Computed values

Calculations on TiMoN2 (space group P-6m2) with LDA yield a density of states within about 0.4 eV of the Fermi level of 0.344 states/eV per atom.

With r2SCAN, we obtain for TlTi5Se8 (space group C2/m) a density of states within about 0.4 eV of the Fermi level of 0.687 states/eV per atom.

With PBE, we obtain for LuZrAu4 (space group C2/m) a density of states within about 0.4 eV of the Fermi level of 0.348 states/eV per atom.

Calculations on Al-site Fe (Fe<sub>Al</sub>) in trigonal CaAl<sub>2</sub>Si<sub>2</sub> (space group P-3m1, #164) (substitution level 1/12) with PBE yield a density of states within about 0.4 eV of the Fermi level of 0.263 states/eV per atom, a spin polarisation near the Fermi level of -15.12 %, a net spin moment of the cell of 3.453 μB and a largest spin moment on one atom of 2.446 μB.